First-principles data

[rev-vdW-DF2] clean Si0.75Ge0.25(001)-2×1, band of the Ge-H stretch of GeH3 bonded to Si (one mode per cell) at the reacting site after the step GeH4(g) → GeH3* + H* (at the two atoms of one dimer (bare Si and bare Si)), A_cell = 2.4 nm² (remark: the product may have lower forms): mean internuclear distance r of the bonds taking part in the stretch = 1.542 angstrom
[transition-state theory with Eckart tunneling on PBE0-D3(BJ)//ωB97X-D3(BJ)] gas-phase reaction Mo(CO)5 + Si(NH2)(OSiH3)3 → MoH(NHSi(OSiH3)3)(CO)5, second reactant: a molecular model of an amino group on oxide; surface modeled: silicon oxynitride (remark: not checked against measurements; the pair has a much lower bound form, so the molecule may stay on the site instead): log10 of the bimolecular rate constant in cm³/(molecule·s) at 100 °C (high-pressure limit) = -27.6, log10 of the bimolecular rate constant in cm³/(molecule·s) at 200 °C (high-pressure limit) = -25.3, log10 of the bimolecular rate constant in cm³/(molecule·s) at 300 °C (high-pressure limit) = -23.7, log10 of the bimolecular rate constant in cm³/(molecule·s) at 400 °C (high-pressure limit) = -22.6
[RPBE//r2SCAN+rVV10] initially bare Ru(0001), after adsorbing 23.8 O per nm², 0.76 nm² cell (remark: a rebuilt layer, which a real surface needn't reach; r2SCAN+rVV10 missed its lab check on level shifts; r2SCAN+rVV10's magnetism here may be an artefact): WF = 5.89 eV, shift in work function (ΔΦ) caused by the surface modification = 1.10 eV
[CCSD(T) with measured sublimation enthalpies] the reaction RhCp(CO)2(g) + 19/4 H2O2(g) → Rh(s) + 3/4 CpH(g) + 13/4 CO2(g) + 5 H2O(g): enthalpy of reaction at 298 K = -16.38 eV
[CCSD(T)//ωB97X-D3(BJ)] gaseous EtOH, name: ethanol: vertical IP = 10.83 eV, ionization energy (adiabatic) = 10.35 eV
[binary-encounter-Bethe (BEB) theory on Hartree-Fock orbitals with an ωB97M-V threshold] gaseous [AlF3]2, name: aluminium trifluoride dimer (remark: not checked against measurements; its ionization threshold is unsure): peak electron-impact TICS = 9.11 Å², electron ionization (EI) cross-section peak energy = 121 eV
[LAK on r2SCAN geometries] amorphous In-Ga-Zn oxide (In:Ga:Zn = 2:3:1), O atom (bonded to 2 In and 1 Ga; 3.12 Å from the defect) at an O vacancy holding one H (charge -1; as H on metal; the missing O was bonded to 1 In and 2 Ga; nearest metals Ga at 1.8 Å, Ga at 1.8 Å, In at 2.1 Å, Ga at 3.6 Å and Ga at 3.6 Å) (remark: such values missed their lab check; a learned potential made the glass; it may ionize in a larger cell; metals trap two of the electrons, and in HSE06 such forms are almost never as stable as charge +1): C_Q(¹⁷O) = 5.28 MHz
[scalar-relativistic LDA] Cl + Zn system (two neutral atoms in free space), lowest-lying state found, central collision (b = 0), energy in the centre-of-mass frame (remark: not checked against measurements): r_min at 1000 eV = 0.4971 angstrom, r_min at 3000 eV = 0.3305 angstrom